* Mg3Si2 (P4/mbm), neutral Mg interstitial, 40-atom cell, Si-rich growth conditions: HSE (remark: doubtful: it includes the strain energy of another functional's geometry) defect formation energy 1.8 eV
* Y2NiZn7 (P-4m2), neutral Ni-on-Zn antisite (site 5 of 5), 30-atom cell, from the pure elements: AM05 (remark: doubtful: it includes the strain energy of another functional's geometry) defect formation energy 0.1 eV
* Si2CGe (Cmm2), neutral Ge vacancy (site 2 of 2), 32-site supercell, all Δμ = 0 relative to the elemental phases: LDA (remark: doubtful: it includes the strain energy of another functional's geometry) defect formation energy 1.3 eV
* Ba4Bi2S (C2/m), neutral S vacancy, 28-atom cell, from the pure elements: SevenNet-0 (machine-learned potential) defect formation energy 3.7 eV
* MgMnHfSe4 (Imma), neutral Hf-on-Mn antisite defect, 28-site supercell, all Δμ = 0 relative to the elemental phases: PET-OMat-S (machine-learned potential) defect formation energy -1.5 eV
* CaCr2B6 (Immm), neutral B vacancy (site 1 of 2), 27-site supercell, all Δμ = 0 relative to the elemental phases: r2SCAN+rVV10 defect formation energy 1.8 eV
* La5GeSe4 (I4/m), neutral Ge-on-Se antisite defect, 30-site supercell, all Δμ = 0 relative to the elemental phases: HSE (remark: doubtful: it includes the strain energy of another functional's geometry) defect formation energy 2.0 eV
* SnGe4O9 (C2), neutral Sn interstitial, 28-site supercell, all Δμ = 0 relative to the elemental phases: vdW-DF2 (remark: doubtful: it includes the strain energy of another functional's geometry) defect formation energy 1.7 eV
* ordered Sc0.25In0.5Al0.25N (P3m1), neutral In interstitial, 32-site supercell, all Δμ = 0 relative to the elemental phases: LDA (remark: doubtful: it includes the strain energy of another functional's geometry) defect formation energy 5.7 eV
* CeNi2Al3 (P6/mmm), neutral Ce vacancy, 36-atom cell, from the pure elements: HSE (remark: doubtful: it includes the strain energy of another functional's geometry) defect formation energy 5.4 eV
* Hf6VSb2 (P31m), neutral vanadium-on-Sb antisite defect, 27-site supercell, all Δμ = 0 relative to the elemental phases: HSE (remark: doubtful: it includes the strain energy of another functional's geometry) defect formation energy 3.0 eV
* Co4Ni3Ag (P-4m2), neutral Co vacancy (site 1 of 3), 32-site supercell, all Δμ = 0 relative to the elemental phases: SevenNet-l3i5 (machine-learned potential) defect formation energy 1.7 eV
* La5As4Bi (R-3m), neutral La vacancy (site 1 of 3), 40-site supercell, all Δμ = 0 relative to the elemental phases: r2SCAN+SOC (remark: doubtful: it includes the strain energy of another functional's geometry) defect formation energy 6.8 eV
* NaSr2RuO6 (P2_1/c), neutral Ru vacancy, 40-site supercell, all Δμ = 0 relative to the elemental phases: GGA-PBEsol defect formation energy 11.9 eV
* NbMo3S4Se4 (P-6m2), neutral Se vacancy (next to 3 Mo), 36-site supercell, all Δμ = 0 relative to the elemental phases: r²SCAN (remark: doubtful: it includes the strain energy of another functional's geometry) defect formation energy 2.9 eV
* CaAuZn2Ge (I4mm), neutral Zn vacancy, 25-site supercell, all Δμ = 0 relative to the elemental phases: r²SCAN defect formation energy 1.3 eV
* In3Ga2Te5 (C2/m), neutral Te-on-Ga antisite, 30-atom cell, from the pure elements: r²SCAN defect formation energy 0.9 eV
* Ti3Ta2NbRu6 (P4mm), neutral Ti vacancy (site 1 of 3), 24-site supercell, all Δμ = 0 relative to the elemental phases: PET-MAD-S 1.6 (machine-learned potential) defect formation energy 2.4 eV
* Mg4In5Ga (P-1), neutral In-on-Mg antisite (next to 1 Ga, 8 In and 3 Mg), 30-atom cell, from the pure elements: rev-vdW-DF2 (remark: doubtful: it includes the strain energy of another functional's geometry) defect formation energy 0.3 eV
* HfNbCSn (P-3m1), neutral Hf vacancy, 32-site supercell, all Δμ = 0 relative to the elemental phases: r²SCAN (remark: doubtful) defect formation energy 3.9 eV
* CaTlTeI (R3m), neutral Ca vacancy, 28-site supercell, all Δμ = 0 relative to the elemental phases: r2SCAN+rVV10 defect formation energy 5.6 eV
* europium hexaboride (Pm-3m), neutral Eu vacancy, 28-atom cell, Eu-rich growth conditions: SevenNet-0 (machine-learned potential) defect formation energy 4.2 eV
* Mg3Hf3Zr (P6_3/m), neutral Hf interstitial, 28-site supercell, all Δμ = 0 relative to the elemental phases: PET-OMat-S (machine-learned potential) defect formation energy 2.4 eV
* BaRhBiO6 (P312), neutral O interstitial, 27-atom cell, from the pure elements: HSE (remark: doubtful: it includes the strain energy of another functional's geometry) defect formation energy 0.7 eV